[DFT-HSE06] O vacancy in the near-interface region of crystalline monoclinic HfO₂(001) on amorphous SiO₂, 0.7 Å into the monoclinic HfO2 from interface 1 (remark: one site in one model; a metastable level; the defect moves or rebonds away from this site; its rebonding leaves an atom further out short of a bond; this method missed its lab check): trap level E_t(+1/0) above E_V of monoclinic HfO₂ = 4.37 eV